| Formula | Symmetry | Case | Method | Remark | Result |
|---|---|---|---|---|---|
| AuMg2GaO4 | I-42m | - | optPBE-vdW | - | formation enthalpy -2.0 eV atom⁻¹ |
| ordered Cd$_{0.25}$Zn$_{0.75}$O | R3m | -1.6% biaxial strain in the (11-20) plane | HSE | without LO-TO splitting | highest-frequency Γ mode without LO–TO splitting 602 cm-1 |